Compound  Case  Method  Remark  Result
free-standing Hf0.5Zr0.5O2 slab (parent phase: monoclinic P21/c, orientation: (011), cation layers: 16)  bare, with alternating planes of hafnium and zirconium  r²SCAN+rVV10  not checked against measurements  vertical distance from cation layer 7 to cation layer 8, counted from the face where the vacuum level is higher 1.536 Å; vertical distance from cation layer 8 to cation layer 9, counted from the face where the vacuum level is higher 2.145 Å; vertical distance from cation layer 9 to cation layer 10, counted from the face where the vacuum level is higher 1.537 Å; vertical distance from cation layer 10 to cation layer 11, counted from the face where the vacuum level is higher 2.146 Å; vertical distance from cation layer 11 to cation layer 12, counted from the face where the vacuum level is higher 1.528 Å; vertical distance from cation layer 12 to cation layer 13, counted from the face where the vacuum level is higher 2.162 Å
a free-standing (011) film of 8 cation layers cut from polar orthorhombic (Pca21) ZrO2  polar axis c, with 3 × (O replaced by NH) on each face per 38 Å² cell  r²SCAN+rVV10  not checked against measurements; it may have no barrier to the lower form; only metastable  interlayer spacing between cation layers 7 and 8 (numbered from the positively polarized surface) 1.583 Å
free-standing (101) slab of polar orthorhombic (Pca21) HfO2 with 8 cation layers  polarization axis c, +1.5% applied biaxial strain, 1 OH⁻ bound to the positively poled surface and as many H⁺ to the negatively poled one per 37 Å² cell  r²SCAN+rVV10  not checked against measurements  interlayer spacing between cation layers 7 and 8 (numbered from the positively polarized surface) 1.575 Å